First-principles data

BeCN2 (I-42d, no. 122)
functional: r²SCAN
mean linear thermal expansion (200 K): 3.9 ppm/K
mean linear thermal expansion (300 K): 5.9 ppm/K
mean linear thermal expansion (400 K): 7.1 ppm/K
mean linear thermal expansion (500 K): 7.8 ppm/K
mean linear thermal expansion (700 K): 8.6 ppm/K
mean linear thermal expansion (1000 K): 9.2 ppm/K

BaSr2AlO4F (I4/mcm, no. 140), holes
functional: HSE06 + spin-orbit coupling
Seebeck coefficient at 900 K (doping 1e+18 per cm³): 785 μV/K
Seebeck coefficient at 900 K (doping 1e+19 per cm³): 587 μV/K
Seebeck coefficient at 900 K (doping 1e+20 per cm³): 389 μV/K
Seebeck coefficient at 900 K (doping 1e+21 per cm³): 192 μV/K

FeZrSbO6 (P312, no. 149)
functional: r²SCAN+U and HSE06
elastic constant (C11): 354 GPa
elastic constant (C12): 158 GPa
elastic constant (C13): 149 GPa
elastic constant (C33): 264 GPa
elastic constant (C44): 134 GPa
elastic constant (C15): -18.9 GPa

Hf2Pd (I4/mmm)
functional: PBEsol + spin-orbit coupling
resistivity at 300 K: 16.0 μΩ cm

ordered AuIn0.5Ga0.5O3 (C2/c, no. 15)
functional: r²SCAN
vibrational free energy (50 K): 65 meV/atom
vibrational free energy (100 K): 62 meV/atom
vibrational free energy (200 K): 52 meV/atom
vibrational free energy (298 K): 33 meV/atom
vibrational free energy (600 K): -60 meV/atom
vibrational free energy (1000 K): -239 meV/atom

3R-MoSeS
functional: r²SCAN and r²SCAN+rVV10
remark: signs depend on the cell's orientation
ions' part of the Pockels coefficient (r33): 0.55 pm/V
ions' part of the Pockels coefficient (r51): 0.07 pm/V
ions' part of the Pockels coefficient (r13): 0.07 pm/V
ions' part of the Pockels coefficient (r22): 0.10 pm/V

Y2Se2S (Immm, no. 71), at 300 K
functional: r²SCAN+rVV10
frequency below which heat is carried (50%): 57 cm-1
frequency below which heat is carried (90%): 132 cm-1

CsAuF6 (R-3, no. 148)
functional: r²SCAN
highest phonon frequency: 654 cm-1
highest longitudinal phonon frequency at gamma: 654 cm-1
mean phonon frequency: 263 cm-1
Debye temperature of the mean phonon frequency: 505 K
widest phonon gap: 304 cm-1
zero point energy: 49.0 meV/atom

CaY2SnO6 (R3, no. 146)
functional: r²SCAN
largest longitudinal e: 0.78 C/m²
largest longitudinal d: 4.4 pC/N
largest shear d: 3.8 pC/N
size of hydrostatic d: 4.6 pC/N
largest longitudinal g: 35.8 mV m/N
largest thickness coupling k2: 2.9 %

CsMn(CN)3 (Fm-3m, no. 225)
functional: r²SCAN+U
remark: without LO-TO splitting
highest zone-center phonon frequency: 2150 cm⁻¹

Co2O(PO4) (C2/c, no. 15)
functional: r²SCAN+U
isochoric specific heat at 298 K: 0.603 J/(g K)

BaBi2O6 (P-31m, no. 162), CB electrons
functional: r²SCAN + spin-orbit coupling
highest power factor over relaxation time (300 K): 2.8 ×10¹⁰ W/(m K² s)
highest power factor over relaxation time (600 K): 7.6 ×10¹⁰ W/(m K² s)
highest power factor over relaxation time (900 K): 13 ×10¹⁰ W/(m K² s)

MgZnNiF6 (P-31c, no. 163)
functional: r²SCAN+U and HSE06
strongest infrared line: 403 cm-1
strongest infrared line's intensity: 853 km/mol
total infrared intensity: 2160 km/mol
highest polar longitudinal frequency: 569 cm-1

Al2Se2S (Imm2, no. 44)
functional: r²SCAN+rVV10
vibrational free energy (50 K): 44 meV/atom
vibrational free energy (100 K): 40 meV/atom
vibrational free energy (200 K): 25 meV/atom
vibrational free energy (298 K): 0.0 meV/atom
vibrational free energy (600 K): -117 meV/atom
vibrational free energy (1000 K): -330 meV/atom

Nb21S8 (I4/m, no. 87)
functional: r²SCAN
highest phonon frequency: 416 cm-1
mean phonon frequency: 211 cm-1
Debye temperature of the mean phonon frequency: 404 K
widest phonon gap: 28 cm-1
zero point energy: 39.2 meV/atom
isochoric specific heat at 298 K: 0.297 J/(g K)

Ag4CdGe2S7 (Cc, no. 9)
functional: r²SCAN
vibrational free energy (50 K): 32 meV/atom
vibrational free energy (100 K): 25 meV/atom
vibrational free energy (200 K): 2 meV/atom
vibrational free energy (298 K): -32 meV/atom
vibrational free energy (600 K): -178 meV/atom
vibrational free energy (1000 K): -431 meV/atom